Simulation summary

## rock-salt CuI
PET-OMat-S (machine-learned potential) results
remark: doubtful: it includes the strain energy of another functional's geometry
formation energy per atom: -0.02 eV atom⁻¹
observed: CuI (F-43m): formation enthalpy -67.8 kJ/mol (298.15 K)

## Ge₄N₄OS in Cm, #8
MACE-MPA-0 (machine-learned potential) results
formation energy per atom: -0.35 eV atom⁻¹

## ordered In₀.₇₅Ga₀.₂₅Sb in R3m, #160
DFT-PBE results
remark: doubtful: it includes the strain energy of another functional's geometry
formation energy per atom: -0.11 eV atom⁻¹

## NiAgCu2 in P4/mmm
DFT (LDA) results
formation energy per atom: 0.16 eV atom⁻¹

## ordered Cd₀.₈Hg₀.₂S in Imm2, #44
DFT (LDA) results
formation energy per atom: -0.59 eV atom⁻¹

## AgMnF3 in Pm-3m
DFT-r2SCAN results
remark: not the ground state; doubtful: it includes the strain energy of another functional's geometry
formation energy per atom: -2.15 eV atom⁻¹

## LiNaOS in P3m1, #156
DFT-PBE results
formation energy per atom: -1.02 eV atom⁻¹

## Be₂S₃SeZn₂ in P3m1, #156
DFT-PBE results
formation energy per atom: -0.81 eV atom⁻¹

## Pd₅B (palladium boride) in I4/mmm, #139
PET-OMat-S (machine-learned potential) results
formation energy per atom: -0.08 eV atom⁻¹

## MgCdZn₂Se₄ (magnesium cadmium zinc selenide) in Pm, #6
DFT-PBE results
formation energy per atom: -0.81 eV atom⁻¹

## InNPTl in R3m, #160
DFT-PBEsol results
formation energy per atom: 0.37 eV atom⁻¹

## LaScO₃ (lanthanum scandium oxide) in P3m1, #156
rSCAN results
remark: doubtful: it includes the strain energy of another functional's geometry
formation energy per atom: -3.66 eV atom⁻¹